Computed values

According to CCSD(T)//ωB97X-D3(BJ), I⁺ fragment ion production via e⁻ + TaCl3I → TaCl3 + I⁺ + 2e⁻ in the gas phase (remark: not checked against measurements; includes a large, rough spin-orbit shift; a ground state's spin is unsure) has a thermochemical threshold energy at 0 K of 13.08 eV.
At the HSE06-D3(BJ)//r²SCAN+rVV10 level, the reaction HfCpCl3 → Hf(C5H5)Cl2* + Cl* (HfCpCl3 = trichloro(cyclopentadienyl)hafnium) on a-Ta2O5 slab with 4.7 surface OH per nm² (surface cell area 1.27 nm²) (remark: r2SCAN+rVV10 missed its lab check on barriers; includes a surface proton's move; one patch of a glass that a learned potential made; the saddle may be that of another motion; the slab has a lower form) shows an activation barrier (from the adsorbed state) of 0.92 eV.
At the LAK on r²SCAN geometries level, an In atom (bonded to 6 O; 3.76 Å from the defect) at an O vacancy holding one H (charge +1; as H on metal; the missing O was bonded to 3 Ga; nearest metals Ga at 1.9 Å, Ga at 2.3 Å, Ga at 2.3 Å, Zn at 2.5 Å and Ga at 3.4 Å) in amorphous In-Ga-Zn oxide (In:Ga:Zn = 1:2:1) (remark: such values missed their lab check, which had only other elements; a learned potential made the glass) shows a quadrupole coupling C_Q of ¹¹⁵In of 199 MHz.
According to r²SCAN with semicore states, a Ga atom (bonded to 5 O at 1.81 to 2.15 Å) in amorphous Ga-Zn-O with Ga:Zn = 1:2 (non-defective cell, melt-quench realization 2) (remark: such values missed their lab check; a learned potential made the glass; the sign means little, as η is near 1) has a quadrupole coupling C_Q of ⁷¹Ga of 30.3 MHz.